First-principles data

compound; symmetry; system; method; remark; CBM effective mass [m₀]; experiment
AlBiO3; P-3m1, trigonal; -; rSCAN; -; 0.40; -
C18H14O2Se2; P-1, triclinic; -; r2SCAN+D3(BJ); doubtful; 1.15; -
Ba3ZnP2O; P4/mmm; at 3 GPa; r²SCAN; doubtful; 0.45; -
Bi2Si3O9; P63/m; +0.75% biaxial strain in the (10-10) plane; PBEsol; -; 0.81; -
Ga2TeSe; P6_3mc, hexagonal; -; mTASK; -; 0.36; -
BaTl2Se2O8; R-3m, rhombohedral; -; MS0; -; 0.57; -
In2O3; Pbcn; +3.6% shear strain between [001] and [010]; PBEsol; -; 0.14; unstrained In2O3 (cubic, Ia-3): electron mass 0.3 m_e
chalcopyrite ZnGeP2; I-42d; -1.5% biaxial strain in the (110) plane, other dimensions held; HSE06; doubtful; 0.33; -
scheelite-type calcium molybdenum oxide; I4_1/a, tetragonal; -; BEEF-vdW; -; 2.60; -
LiIn3As2S2; P-4m2, tetragonal; -; PBEsol; -; 0.05; -
tetragonal potassium metaniobate; -; shear strain of +5.4% between the [110] and [001] directions; vdW-DF2; doubtful: the cells may differ in a second way, such as a distortion that only some of them made, so their differences needn't come from the stated change; 0.61; -
SnH2F2; C2/c, monoclinic; pressure: 4 GPa; r2SCAN+D3(BJ); doubtful; 0.80; -
C2H6N10O2; P-1, triclinic; -; r2SCAN+D3(BJ); doubtful: two programs disagree under rVV10; 4.51; -
LuGe3O6H3; R3m, rhombohedral; -; mBJ; -; 1.00; -
PbSbAsO6; P312; on the lattice of BaSbAsO6; LMBJ; -; 0.43; -
InAlWO6; P-31c, trigonal; -; r²SCAN; -; 1.03; -
Zr3GeO8; I-42m, tetragonal; pressure: 4.5 GPa; WC; -; 1.22; -
Mn2SiSe4; I-42m; -; r²SCAN; doubtful: it relaxed to a cell whose proportions differ from the given one's by over 8%; 1.06; -
CaBi2O6; P-31m, trigonal; -; r²SCAN; -; 0.37; -
wurtzite ZnSe; P63mc; -2.25% uniaxial strain along [1-100]; r²SCAN; -; 0.13; unstrained ZnSe (cubic, F-43m): electron mass 0.16 m_e
lutetium triiodide; P6_3/m, hexagonal; -; HSE06+D3; doubtful: the differences between the cells may be largely numerical noise or rounding; 0.72; -
Sn4Zn2Se5Te; P3m1, trigonal; -; r²SCAN; doubtful: the gap is so narrow that the bands may be inverted; 0.65; -
SrAu2GeS2Se2; P1, triclinic; -; WC; -; 0.41; -
1:2 ordered perovskite barium magnesium tantalum oxide; -; -; HISS; -; 0.67; -
hexaindium heptasulfide; P2_1/m, monoclinic; (001)-plane biaxial strain: -1.5%; PBEsol; doubtful: the gap is so narrow that the bands may be inverted; 0.52; -
Ca2MnS3; P-3m1; on the lattice of Ca2MgS3; PBEsol; -; 0.51; -
RbCdInCl6; P312; -; optPBE-vdW; -; 0.63; -
C10H8I2N2Pt; C2/c; at 0.5 GPa; rVV10; doubtful; 2.61; -
Sr2ZnO3; P-3m1, trigonal; -; r²SCAN; -; 0.36; -
silver bismuth sulphide; R-3m, rhombohedral; -; PBEsol; -; 0.26; -
W3MoO12; I4mm, tetragonal; pressure: 12 GPa; mTASK; doubtful; 0.27; -
GaAlP2; P3m1, trigonal; (0001)-plane biaxial strain: -1%; PBEsol; -; 0.27; -